CdZn3S2Se2 (P3m1, no. 156)
functional: HSE06+D3(BJ)-ATM
calculated band gap: 1.75 eV

TaTi2C3 (P-6m2, no. 187)
functional: SevenNet-l3i5 (machine-learned potential)
volume: 12.5 Å³/atom

GeScBiTe4 (I-4m2), +3% uniaxial strain along [001]
functional: r2SCAN meta-GGA
calculated band gap: 0.00 eV

KTaO3 (Pm-3m), started as R3c
functional: DFT (PBEsol)
energy relative to the Pnma structure: -255.9 meV/atom

SnPbGe2 (P-4m2, no. 115), uniaxial [100] strain of +1.5%
functional: DFT (PBE)
volume: 31.9 Å³/atom

GeSi3 (R3m), +1.5% biaxial strain in the (0001) plane
functional: GFN1-xTB (tight binding)
volume: 23.0 Å³/atom

Zr4SSe7, atomically thin sheet, both in-plane lattice constants changed by +3%
functional: DFT (PBE)
electron affinity: 5.06 eV

HfO2 (P42/nmc), -0.8% biaxial strain in the (001) plane
functional: SevenNet-l3i5 (machine-learned potential)
energy relative to the unstrained cell: 2.532 meV/atom
mean in-plane stress, positive in tension: -4.532 GPa

Ti4FeIr2Co (R-3m, no. 166)
functional: DFT (PBE)
magnetic moment: 0.28 μB/atom

Sn3Si3N8 (C2)
functional: r2SCAN meta-GGA
calculated smallest direct gap: 1.908 eV

WMoGe2Si2 (Amm2), +1% biaxial strain in the (001) plane
functional: r2SCAN meta-GGA
energy relative to the unstrained cell: 4.037 meV/atom
mean in-plane stress, positive in tension: 4.463 GPa

Mg4CdO5 (Immm, no. 71)
functional: PBE+D3
electron effective mass: 0.32 m_e

HgZnS2 (P3m1, no. 156)
functional: SevenNet-l3i5+D3(BJ) (machine-learned potential)
volume: 22.6 Å³/atom

CdZnSn2O6 (R3)
functional: DFT (PBEsol)
hole mass (harmonic mean over directions): 2.541 m_e
shear modulus (Hill average): 44.92 GPa
Young's modulus (Hill average): 122.4 GPa
elastic constant C11: 276.0 GPa
elastic constant C12: 143.6 GPa

YSc2InN4 (I4/mmm, no. 139)
functional: r²SCAN+SOC
calculated smallest direct gap: 1.043 eV

diamond (C)
functional: PBE0@PBE
calculated band gap: 5.93 eV
measured: band gap = 5.4 eV (diamond, 0 K)